Compound  Space group  Case  Functional  Remark  Result
ScNiB2  Pnma  (113) face, without spin polarization  r²SCAN  -  vacuum work function 3.9 eV
Tm2TiO5  Cmcm  -  r²SCAN  4f moments left out  magnetic moment per atom 0.0 μB per atom
Ba8Sr7RuO2(O2)15  P1  (11-1) face  r²SCAN  may be polar  surface energy 0.4 J/m2
ZnAlPS  R3m  Li_Al defect  the study of a defect (r2SCAN, against HSE06's band edges, with one trapped carrier's self-interaction removed)  -  defect formation energy at mid-gap under the most favorable growth conditions 2.33 eV
Ca2MgAsN  P2_1/m  -  r²SCAN  -  mass density 3.19 g/cm³; formation energy with respect to competing phases 104 meV atom⁻¹; crystal binding energy relative to isolated atoms 3.80 eV per atom
chalcopyrite magnesium germanium phosphide  -  (110) face  the study of adsorption in HSE06+D4 (starting from r2SCAN's structures)  -  O* adsorption energy ΔE_ads (hybrid DFT, HSE06+D4) -0.22 eV; S* adsorption energy ΔE_ads (hybrid DFT, HSE06+D4) -0.77 eV; E_ads(O) − E_ads(S) (HSE06+D4) 0.559 eV
Fe2Zn3  I4/mmm  -  r²SCAN  -  formation enthalpy 0.0 eV per atom
Sr2CaAlO4F  Ima2  -  r²SCAN  -  electronic contribution to the dielectric constant from r2SCAN 3.21
Cs2ZnSnTe4  I-42m  -  r2SCAN+rVV10  -  shear modulus 11 GPa; modulus of elasticity 29 GPa
Zr5N6  C2/m  -  LDA  -  compression modulus 236 GPa
Co15B16As  Cm  -  r²SCAN  -  computed bandgap energy 0.0 eV
SbTe16Se7O56  Cm  -  HSE06+D3  -  computed bandgap energy 0.0 eV
NaAg7Au8F32  I422  -  PBE0  -  computed bandgap energy 4.2 eV
Co32B31Cl  Pm  without spin polarization  r²SCAN  -  volume 8 Å³ per atom
GaGeS3  P-31m  (0001) face  r2SCAN+rVV10  -  surface energy 0.1 J/m2
Ag2InAlTe4  I-4  -  r²SCAN  -  formation enthalpy -0.4 eV per atom